Calculated properties

Within DFT (LDA), layered hexagonal (held flat) AlN with Mg on 8.33% of the cation sites and Si on 8.33% of the cation sites (clamped to the wurtzite phase's (0001) plane at +3% biaxial strain, one quasi-random Al40Mg4Si4N48 cell) (remark: not checked against measurements) is found to have an energy relative to the wurtzite film of 175.2 meV per formula unit.
Within HSE06 on r2SCAN+rVV10 geometries, layered hexagonal phase of AlN containing zinc at 16.7% and hafnium at 16.7% of the cation sites, constrained to stay flat (clamped to the wurtzite phase's (0001) plane at 0% biaxial strain, one quasi-random Al32Zn8Hf8N48 cell) (remark: not checked against measurements) is found to have an energy relative to the wurtzite film of 321.4 meV per formula unit.